Calculated properties

Al [Fm-3m], cleavage through a sheet of Os on Al sites in the (111) plane, 3.63 Os per nm² or 1 per 4 primitive cells of the plane, neutral cell, cut between atomic planes 2.30 Å apart by PBEsol on rescaled r²SCAN geometries (remark: the same calculation in r2SCAN missed its lab check) => change in relaxed work of separation per Os atom (bulk-to-surface segregation energy, negative if embrittling) 0.56 eV, relative shift of the relaxed separation work from the pure-crystal value 16.4 %